DFT results

monoclinic zirconium dioxide (space group P21/c), Sr-Nb pair (Sr_{Zr}–Nb_{Zr}), charge 0, spin 1/2, about C1 symmetry, nucleus: Sr with 7 O at 2.34 to 2.47 Å, part of the defect, 2.38 Å from the atom with the most spin
functional: DD-PBE0 on HSE06 geometries
remark: this charge is never the stable one; the sign means little, as η is near 1
electric quadrupole coupling constant of strontium-87: -63.9 MHz